Computed values

Q: What does r2SCAN meta-GGA give for an In atom (with a share of the trapped electrons; neighbours O at 2.09, 2.11, 2.11 and 2.13 Å; nearest metal In at 2.83 Å; 2.08 Å from the defect) at an O vacancy holding one H (charge -1; as H on metal; the missing O was bonded to 2 In and 1 Ga; nearest metals In at 1.8 Å, In at 2.1 Å, Ga at 2.1 Å, In at 3.7 Å and Ga at 3.7 Å) in amorphous In-Ga oxide (In:Ga = 1:1) (remark: such values missed their lab check, which had only other elements; a learned potential made the glass; metals trap two of the electrons, and in HSE06 such forms are almost never as stable as charge +1)?
A: The quadrupole coupling constant C_Q of ¹¹⁵In is 221 MHz and the EFG asymmetry parameter η is 0.57.

Task: estimate the HISS result for Cl on C's site in 4H-SiC [P63mc] (on the hexagonal site of C, net spin 0 μB at charge +1 and 1 μB at charge 0) (remark: the spin is unsure; such values missed their lab check).
Answer: ΔE_rel at q = +1, initial geometry q = 0 0.81 eV, Huang–Rhys factor S for relaxation in charge state +1 from the geometry of charge state 0 14, 1D effective phonon energy ħΩ, charge +1, +1/0 CCD 53 meV, ΔE_rel at q = 0, initial geometry q = +1 0.68 eV, Huang–Rhys factor S for relaxation in charge state 0 from the geometry of charge state +1 12 and 1D effective phonon energy ħΩ, charge 0, +1/0 CCD 51 meV

Q: What does rev-vdW-DF2 give for one substitutional germanium atom on the molybdenum sublattice 2.4 Å below the hexagonal MoSi2(10-11) surface terminated by silicon (remark: this method missed its lab check on pure metals; metastable, as a structure with a displaced host atom lies over 1 eV lower)?
A: The ΔE_sub (Ge from Ge(s), Mo to Mo(s)) is 3.66 eV and the E_seg (vs. equivalent site 4.6 Å deep, negative when this site is preferred) is -0.85 eV.

Q: What does r2SCAN+rVV10 on rescaled r2SCAN geometries give for I at a vacancy trap on the Sc sublattice of cubic ScAl3 [Pm-3m] (I coordinated by 3 Sc and 9 Al, one Al displaced from its site onto the Sc sublattice, vacancy formation energy included, I referenced to I2 gas and removed Sc to elemental Sc) (remark: not checked against measurements)?
A: The E_sol (no ZPE) is 5.37 eV and the solution energy with zero-point vibrational energy (ZPVE) evaluated at the r2SCAN level is 5.38 eV.

Q: What does r2SCAN meta-GGA give for oxygen-site carbon paired with oxygen-site carbon in monoclinic HfO2 [P21/c] (charge +1, at a 3-fold site of O, C1 symmetry, local vibrational mode: the only one, mainly a stretch of C-C)?
A: The modal KE fraction on the other defect C is 0.51 and the kinetic energy distribution (KED) fraction for one of the two C atoms in the defect is 0.49.

Q: What does ωB97M-V/SMD//B3LYP-D4 give for the wet-etch step in which aqueous HF2⁻ breaks the Y-O bond of the Y2O3 cluster model YF2(H2O)-OY(OH)2(H2O) (pathway with the entering group first bound to the metal, at 1 M etchant with 3 more explicit waters) (remark: this method missed its lab check; includes the metal's uptake of water; the metal may hold too few waters; forms with a further bridge, which can be much lower, were left out)?
A: The ΔE_elec of the reactant complex vs. separated reactants is -178.8 kJ/mol, the relative electronic energy of TS1 (Y–F bond forming, separated reactants = 0) is -166.9 kJ/mol, the electronic energy of INT1 (scissile bond intact, new group other than water bound to the metal) relative to the isolated reactants is -211.7 kJ/mol, the second-transition-state electronic energy ΔE measured from the isolated reactants (Y–F bond making) is -181.3 kJ/mol, the electronic energy of the second intermediate (bond intact, new non-water ligand on the metal) relative to separated reactants is -228.2 kJ/mol and the electronic energy of the yttrium–oxygen bond cleavage transition state (TS3) referenced to the infinitely separated reactants is -176.2 kJ/mol.

Task: estimate the LAK on r2SCAN geometries result for an In atom (neighbours O at 2.06, 2.15, 2.15, 2.38 and 2.40 Å; nearest metal Ga at 3.01 Å; 1.93 Å from the defect) with the most spin in its sphere at an O vacancy (charge +1; the missing O was bonded to 2 In and 1 Ga; nearest metals Ga at 1.3 Å, In at 1.9 Å, In at 2.7 Å, Ga at 3.3 Å and Zn at 3.6 Å) in low-density a-InGaZnO4 model with ρ = 5.53 g·cm⁻³ (remark: a learned potential made the glass; this form is never the stable one in HSE06).
Answer: s-channel spin population in the atom's projector augmented-wave sphere 0.064 electrons, np↑ − np↓ within the atomic PAW sphere 0.064 electrons and d component of the site-projected spin magnetisation (PAW sphere) 0.012 electrons

Q: What does CCSD(T)//ωB97X-D3(BJ) give for O-atom loss on electron ionization of gaseous MoO2FCl (products: MoOFCl⁺ + O + 2 e⁻) (remark: not checked against measurements; some of this molecule's thresholds have a large triples correction)?
A: The thermochemical threshold Eth(0 K) is 15.66 eV.

Q: What does RPBE//rev-vdW-DF2 give for a layer of Cl adatoms on Si-terminated IrSi (011) (axes b < a < c) (supercell area of 1.57 nm²) (remark: not checked against measurements)?
A: The E_f per adsorbate at 0.6 nm⁻² (average, referenced to Cl2(g)) is -2.00 eV, the E_f per adsorbate at 2.5 nm⁻² (average, referenced to Cl2(g)) is -2.00 eV, the E_f per adsorbate at 5.1 nm⁻² (average, referenced to Cl2(g)) is -1.92 eV, the E_f per adsorbate at 6.4 nm⁻² (average, referenced to Cl2(g)) is -1.69 eV, the E_f per adsorbate at 7.6 nm⁻² (average, referenced to Cl2(g)) is -1.54 eV and the E_f per adsorbate at 8.9 nm⁻² (average, referenced to Cl2(g)) is -1.38 eV.

Task: estimate the RPBE//rev-vdW-DF2 result for CHOH adsorbed on N-terminated ε-TaN(10-11) (remark: the same calculation in rev-vdW-DF2 missed its lab check; some starts fell apart, so it may be short-lived).
Answer: ΔE_form with CH4, H2O and H2 gases as the energy reference 1.15 eV

Q: What does rev-vdW-DF2 give for gaseous ZrC17H34O6 in the saturated vapor over solid Zr2(C8H13O3)2(OiPr)6 (C8H13O3 has SMILES CC([O-])=CC(=O)OC(C)(C)C) (molecular crystal, space group P-1, 2 formula units per primitive cell) (remark: this method missed its lab check on differences between like compounds; melting and decomposition are ignored; this method overstates metal-organics' vapor pressures, on average over tenfold; a very soft mode may overstate the entropy and pressure; this functional's sublimation energies depend on the pseudopotentials)?
A: The vapour-phase mole fraction at the temperature where the vapour pressure reaches 1 Torr is 0.76.

Task: estimate the scalar-relativistic PBE0 result for the Mg + Si system (two neutral atoms in free space) (collision treated classically, repulsive wall only, lowest state found, as a function of relative translational energy) (remark: not checked against measurements).
Answer: momentum transfer cross-section σmt at a collision energy of 100 eV 2.54 Å², momentum transfer cross-section σmt at a collision energy of 300 eV 1.38 Å², momentum transfer cross-section σmt at a collision energy of 1000 eV 0.603 Å² and momentum transfer cross-section σmt at a collision energy of 3000 eV 0.237 Å²

Q: What does r2SCAN+rVV10 give for monoclinic (P21/c) Hf0.5Zr0.5O2 with Sb on 18.8% of the cation sites and compensating vacancies on 4.69% of the O sites (stress-free, one quasi-random Hf13Zr13Sb6O61 cell)?
A: The mass per unit volume is 7.543 g/cm³ and the effective polar-mode frequency is 311 1/cm.

Q: What does a collision-limit estimate on CCSD(T)//PBE0-D3(BJ) give for the gas-phase reaction BI → B + I (remark: not checked against measurements)?
A: The common logarithm of an upper bound on the high-pressure-limit rate constant in s⁻¹ at 200 °C is -20.7, the common logarithm of an upper bound on the high-pressure-limit rate constant in s⁻¹ at 300 °C is -14.4 and the common logarithm of an upper bound on the high-pressure-limit rate constant in s⁻¹ at 400 °C is -10.0.

Q: What does HSE06-D3(BJ)//r2SCAN+rVV10 give for the ligand transfer F* + SiHCl(CH3)2 → Cl* + SiHF(CH3)2, which hands Cl to a top Al atom (originally bonded to 2 O and 2 F) on amorphous Al2O3 with 7.2 F per nm² (1.11 nm² cell) (remark: not checked against measurements; one patch of a glass that a learned potential made; the surface is metastable, as it has a lower form)?
A: The adsorption energy of the unreacted molecule (negative = exothermic) is -0.96 eV, the E_rxn, isolated reactants to isolated products is -0.17 eV, the ΔE from separated reactants to adsorbed products, prior to desorption is -0.62 eV and the reaction energy of the product desorption step is 0.44 eV.

Task: estimate the transition-state theory on optB88-vdW//r2SCAN+rVV10 result for (2,4-dimethylpentadienyl)(ethylcyclopentadienyl)ruthenium adsorbed on a full inhibitor layer of acetylacetone (enol) (bound by Hacac → C5H7O2* + ½ H2; 2.5 per nm²) on bare Ru(0001) (1.57 nm² cell, gas at 10 Pa) (remark: not checked against measurements; with estimated vibrations).
Answer: log10 of the fractional coverage of physisorbed or chemisorbed intact molecules in equilibrium with the gas at 250 °C, not counting reactions -4.6

Q: What does ωB97M-V//ωB97X-D3(BJ) give for H + CrO2Cl2 → HCl + CrO2Cl (abstraction, gas phase) (remark: this method missed its lab check on transition metals' reaction enthalpies)?
A: The reaction enthalpy ΔHr (298 K) is -169.9 kJ/mol, the Gibbs free energy change for the reaction at 100 °C and 1 bar is -192.9 kJ/mol, the Gibbs free energy change for the reaction at 200 °C and 1 bar is -198.3 kJ/mol, the Gibbs free energy change for the reaction at 300 °C and 1 bar is -203.3 kJ/mol and the Gibbs free energy change for the reaction at 400 °C and 1 bar is -208.1 kJ/mol.

Task: estimate the ωB97M-V//PBE0-D3(BJ) result for the gas-phase reaction InCl2(OPh) → InCl2 + OPh (remark: not checked against measurements).
Answer: BDE at 298 K 218.6 kJ/mol, Gibbs free energy of reaction at 298 K and 1 bar 168 kJ/mol, Gibbs free energy of reaction at 500 K and 1 bar 130 kJ/mol and Gibbs free energy of reaction at 700 K and 1 bar 92 kJ/mol

Q: What does r2SCAN-D4/SMD//B3LYP-D4 give for the aqueous reaction H2SO4 + Zn(OH)(OZn(OH)(H2O)2)(H2O)2 → Zn(OH)(OS(O)2(OH))(H2O)2 + Zn(OH)2(H2O)2 (purely implicit solvation in pure water, undissociated molecules at 1 M) (remark: checked against only a few measurements)?
A: The free energy of reaction ΔGr (T = 25 °C) is -66.7 kJ/mol.

Q: What does r2SCAN meta-GGA give for an O atom (bonded to 2 In and 1 Ga at 1.86 to 2.21 Å) in amorphous In-Ga-Zn-O (In:Ga:Zn = 5:1:6) (non-defective cell, melt-quench realization 3) (remark: such values missed their lab check; a learned potential made the glass)?
A: The electric quadrupole coupling constant C_Q of the O-17 nucleus is 2.79 MHz and the EFG asymmetry parameter η is 0.36.

Q: What does rev-vdW-DF2//r2SCAN+rVV10 give for the reaction MoO2Br2 → MoO2Br2(HO)* (in which the surface's Si-O bond parts, with what it took from the surface in brackets) on β-Si3N4(0001) with 6.0 OH and 6.0 NH per nm² (1.50 nm² cell) (remark: r2SCAN+rVV10 missed its lab check on barriers; the slab has a lower form)?
A: The barrier height measured from the adsorbed state is 1.54 eV and the transition-state energy referenced to the reactants at infinite separation is 0.89 eV.

Q: What does LAK + Landauer transport give for the bcc Mo(110) / 7 atomic planes of Ta-terminated rock-salt TaN(111) / fcc Cu(111) junction (stack listed bottom to top, 10:9:12 surface unit cells, maximum strain 3.8%, twist between close-packed rows of successive crystals 0° then 29°) (remark: the same calculation in r2SCAN missed its lab check on sharp joins of pure metals; an idealized interface; a lower structure may exist)?
A: The RA product is 3.05 fΩ m², the average electron reflection coefficient, incident from the bottom Mo is 77.1 %, the mean probability of electron backscattering into the upper Cu for incidence from that side is 77.2 % and the area-normalized Landauer conductance is 0.2527 ×10¹⁵ S/m².

Q: What does PBE0-D3(BJ)//ωB97X-D3(BJ) give for the gas-phase dissociative ionization e⁻ + TiH(NHMe)3 → Ti(NHMe)3⁺ + H + 2 e⁻ (remark: not checked against measurements)?
A: The thermochemical threshold Eth(0 K) is 8.41 eV.

Q: What does scalar-relativistic CCSD(T) give for the Li + Ar system (two neutral atoms in free space) (lowest-energy state found, with respect to the isolated atoms) (remark: not checked against measurements)?
A: The V(r = 0.6 Å) is 110.9 eV, the V(r = 0.7 Å) is 74.13 eV, the V(r = 0.8 Å) is 52.30 eV, the V(r = 0.9 Å) is 37.17 eV, the V(r = 1 Å) is 25.95 eV and the V(r = 1.1 Å) is 17.77 eV.